Simulation summary

Compound & Functional & Energy relative to the starting structure [eV] \\
\hline
Si: the Si(001) surface with 2 Ge, 1 Sb and 1 Si added, structure 9fc887 & r²SCAN & -1.74 \\